Simulation summary

formula  symmetry  system  theory  remark  work function [eV]
Au2Sb  P63/mmc  (0001) surface, 17.1 Å film  TM  -  4.61
V2Te3  -  Bi-for-Te substitution (site 1 of 3) in a sheet, 16.7% Bi  hybrid DFT (HSE06)  doubtful  4.60
ZrAu2 (110) surface  I4/mmm  10.0 Å film  DFT (r2SCAN)  -  4.38
MgLa3Y2  P4/mmm  (101) surface, 10.6 Å film  DFT (r2SCAN)  -  3.04
MgScPt (001) surface  Pnma  8.3 Å film  hybrid DFT (HSE06)  -  3.35
In2CoNiSb2 (11-20) surface  R3m  6.5 Å film  HSE12  -  4.56
RuIr (10-10) surface  P-3m1  9.4 Å film  DFT-PBEsol  -  5.26
TaNiGe (100) surface  Pnma  6.2 Å film  hybrid DFT (HSE06)  -  4.80
Y2PtIn  -  slab model of the (110) surface, about 10 Å thick (on the ordered crystal's own axes)  DFT (r2SCAN)  -  3.35
Y3Sc7  -  (100) film, about 8 Å thick ({110} on the underlying cubic axes), with Zr for the outermost Sc  hybrid DFT (HSE06)  -  3.13
Zr3InC (100) surface  C2/m  9.7 Å film  SG4  -  3.62
Ta5RhPt4 (101) surface  P4/mmm  5.5 Å film  DFT-PBEsol  -  4.72
Ti3Ru (110) surface  P4/mmm  4.3 Å film  WC  -  3.64
MnFe3PtPd  -  (110) film, about 8 Å thick (on the ordered crystal's own axes), with Ni for the outermost Mn  hybrid DFT (HSE06)  -  4.59
Rb2PdH2 (100) surface  I4/mmm  10.6 Å film  optPBE-vdW  doubtful  2.74
ScTi2N2  Immm  (010) surface, 4.1 Å film  MS1  -  2.72